DFT results

formula	symmetry	case	functional	result
NaBa2SbO	P4/mmm	-	DFT (PBEsol)	C44 33.79 GPa; Poisson's ratio (Voigt–Reuss–Hill average) 0.222; longitudinal sound velocity vl (polycrystalline) 3.976 km s⁻¹; vt (polycrystal) 2.376 km s⁻¹; Debye characteristic temperature from elastic data 258.8 K
tin carbide Sn7C	P-43m	-	DFT (PBEsol)	theoretical Vickers hardness (Hv, empirical model) 2.496 GPa; longitudinal sound velocity vl (polycrystalline) 3.509 km s⁻¹; vt (polycrystal) 1.663 km s⁻¹; Debye characteristic temperature from elastic data 180.8 K
mercury zinc sulfide HgZn2S3	C2	-	DFT (PBEsol)	conduction-band effective mass 0.19 mₑ
Ag3Ga intermetallic	Pm-3m	ε_biax = +1.6% in the (111) plane	PET-OMat-S (machine-learned potential)	lowest zone-center optical phonon frequency (negative if imaginary) 67.29 cm^-1